First-principles data

## Ga1 Li1 O2 [P4_12_12, tetragonal], wavelength: 193, thickness: 1200, diameter: 40, bias: 3, gap: HSE06, bands: semilocal
a photodiode's simulation (drift-diffusion, with HSE06's gap and AMSET on r²SCAN's bands) results
bandwidth (BW) as a photodiode: 20.47 GHz
QE (λ = 193 nm): 100 %
bandwidth × quantum efficiency: 20.47 GHz
J_sat: 1720.0 A/cm²

## RhSbSe [P213], wavelength: 980, thickness: 1000, diameter: 20, bias: 1, gap: HSE06, bands: hse06, shift: -0.5
a photodiode's simulation (drift-diffusion from r²SCAN+rVV10 and HSE06, with an input set by hand) results
remark: with an input set by hand
bandwidth (BW) as a photodiode: 14.37 GHz
QE (λ = 980 nm): 100 %
bandwidth × quantum efficiency: 14.37 GHz
J_sat: 1207.0 A/cm²

## S2 Si1 [P4_2/mcm, tetragonal], wavelength: 248, thickness: 2000, diameter: 50, bias: 3, gap: HSE06, bands: semilocal
a photodiode's simulation (drift-diffusion, with HSE06's gap and AMSET on r²SCAN's bands) results
bandwidth (BW) as a photodiode: 5.77 GHz
QE (λ = 248 nm): 97 %
bandwidth × quantum efficiency: 5.62 GHz
J_sat: 410.5 A/cm²

## Br1 Hg1 I1 [Cmc2_1, orthorhombic], wavelength: 355, thickness: 2000, diameter: 50, bias: 3, gap: HSE06, bands: semilocal
a photodiode's simulation (drift-diffusion, with HSE06's gap and AMSET on r²SCAN's bands) results
bandwidth (BW) as a photodiode: 0.31 GHz
QE (λ = 355 nm): 100 %
bandwidth × quantum efficiency: 0.31 GHz
J_sat: 21.0 A/cm²